Computed values

crystal	space group	theory	remark	reciprocal of the direction-averaged inverse hole effective mass [m0]
Li2SiS3	Cc, No. 9	DFT-PBEsol	doubtful	1.962
Al3PAs2	P3m1, No. 156	r2SCAN-L	-	0.316